According to r²SCAN, PtZr6O [P-1] has a free-carrier plasma frequency of 2.67 eV, a square root of the mean-square Fermi velocity of 2.41 ×10⁵ m/s, a bulk resistivity × electron mean free path of 18.0 ×10⁻¹⁶ Ω m², a lowest Drude plasma frequency of 2.18 eV, a largest principal plasma frequency of 3.33 eV and a ρ × λ (best axis) of 12.6 ×10⁻¹⁶ Ω m². According to r²SCAN+U, Na2NiGaO4 [P2/m] has a principal EFG component V_zz at the Ni site of -6.39 ×10²¹ V/m², a (V_xx − V_yy)/V_zz at the Ni site of 0.17, an absolute value of the nuclear quadrupole coupling constant of nickel of 25.0 MHz, a maximum nickel nuclear quadrupole resonance (NQR) frequency of 12.6 MHz, a principal EFG component V_zz at the Ga site of 7.53 ×10²¹ V/m² and a (V_xx − V_yy)/V_zz at the Ga site of 0.24. According to r²SCAN, Sr4Al5 [P63/mmc] has an elastic constant C11 of 77.5 GPa, an elastic constant C12 of 17.3 GPa, an elastic constant C13 of 19.7 GPa, an elastic constant C33 of 64.2 GPa and an elastic constant C44 of 22.7 GPa. According to r²SCAN with spin–orbit coupling, YAgNa2Cl6 [R3] has a valence-band spin splitting of 15 meV and a conduction band spin-splitting energy of 0.00 meV. According to r²SCAN, Sn3AlTi5 [P63/mcm] has a d_NN(Ti–Al) of 2.63 Å, a nearest-neighbour Ti–Ti distance of 2.79 Å and a d_NN(Ti–Sn) of 2.81 Å. According to r²SCAN, Ba5CmO6 [C2/m] has a DOS at E_F of 0.18 per eV per atom. According to r²SCAN, Nb2SrLi2O7 [I4/mmm] has an average Bader volume per Li atom of 3.2 Å3, an average Bader volume per Sr atom of 15.6 Å3, an average Bader volume per Nb atom of 8.8 Å3 and an average Bader volume per O atom of 14.5 Å3. At the r²SCAN level, Li2Ge4O9 [Pca21] shows an average Bader charge of Li of 0.91 e, an average Bader charge of Ge of 2.53 e and an average Bader charge of O of -1.33 e. According to r²SCAN+U+rVV10, pyrochroite manganous hydroxide has a site-averaged Mn spin moment (incl. induced contributions) of 5 Bohr magnetons. At the r²SCAN+rVV10 level, Bi2In2Au3 [C2/m] shows a R(450 nm) of 69 %, a R(550 nm) of 73 %, a R(633 nm) of 75 % and a R(650 nm) of 75 %. At the r²SCAN shifted to the HSE06 gap level, V2RbCs3O7 [C2/m] shows a refractive index at 40° from [001] at a wavelength of 589 nm of 1.75, a refractive index along the b axis at 589 nm of 1.84 and a 589 nm refractive index along an indicatrix axis inclined at 27° to a of 1.85. According to r²SCAN+rVV10, CuC4NH3I [P-1] has a conduction-band mass along the layers of 4.4 mₑ, an n-type DOS effective mass of 6.0 mₑ, an effective density of states in the conduction band at 300 K of 3.7e+20 cm^-3, an energy separation to the next conduction band of 0.95 eV, an effective hole mass of 2.8 mₑ and a hole mass m_h along the layers of 3.6 mₑ. At the r²SCAN level, W5Mo4Cr [P4/mmm] shows a bare Drude plasma energy of 6.11 eV, a lowest unscreened intraband plasma energy over electric-field directions of 5.69 eV, a lowest plasmon energy ħω_pl of 15.73 eV, a total solar absorptance of an opaque surface of 36 %, a fraction of daylight transmitted by a 10-nm-thick film of 17 % and a spectral extent of optical hyperbolicity of 0.00 eV. At the HSE06 level, C10H8O2 [P-1] shows a calculated electronic band gap of 4.89 eV. According to r²SCAN+rVV10 shifted to the HSE06 gap, ammonium hexachloroplatinate(IV) [Fm-3m] has a direct absorption onset at α = 10 μm⁻¹ of 3.96 eV, an α_direct at λ = 589 nm of 0.00 per μm and a photovoltaic efficiency limit of a 0.5 μm film from direct optical transitions of 1.4 %. According to r²SCAN+rVV10, PbRb2P2S6 [R-3m] has an n-type DOS effective mass of 0.18 mₑ, an effective density of states in the conduction band at 300 K of 1.8e+18 cm^-3, an energy separation to the next conduction band of 1.04 eV, an effective hole mass of 0.19 mₑ, a density-of-states mass m_d* for holes of 0.20 mₑ and an effective density of states in the valence band at 300 K of 2.2e+18 cm^-3.